{"formula": "monoclinic KCrC4H4O10", "sg": "C2/m", "xc": "r2SCAN", "calculated largest energy gap near the Fermi level [eV]": 3.204, "calculated energy separation between the highest filled and lowest empty states [eV]": 3.204}
{"formula": "TiGaAl", "sg": "I41/amd", "xc": "r2SCAN+SOC", "cell volume per atom [Å^3/atom]": 15.6}